transition-state theory on optB88-vdW//r2SCAN+rVV10 run on amorphous SiO2 with 4.1 OH per 100 Å² of surface, reaction [C5H9O2]* + MoCl5 → Cl* + [C5H9O2]MoCl4 at a full inhibitor layer of pivalic acid (bound by tBuCOOH + OH* → C5H9O2* + H2O; 2.8 per nm²), less one molecule per cell,, 1.45 nm² surface unit cell, gas-phase pressure of 10 Pa (remark: not checked against measurements; a higher saddle may lie on the way; an unconfirmed saddle; one patch of a glass that a learned potential made; the slab has a lower form; with estimated vibrations) finished: lg(k/s⁻¹) for the reaction starting from the adsorbed state, 400 °C = -4.6